Calculated properties

compound & space group & case & functional & remark & distance from the Cr atom to its nearest neighbour, Se (charge +2) [Å] & distance from the Cr atom to its nearest neighbour, Se (charge +1) [Å] & distance from the Cr atom to its nearest neighbour, Se (charge 0) [Å] & distance from the Cr atom to its nearest neighbour, Se (charge -1) [Å] & distance from the Cr atom to its nearest neighbour, Se (charge -4) [Å] \\
\hline
cristobalite-like GeSe$_2$ & I$\bar{4}$2d & Cr$_\text{i}$ center & DD-RSH-CAM & this charge state isn't settled & 2.54 & 2.61 & 2.53 & 2.53 & 2.49 \\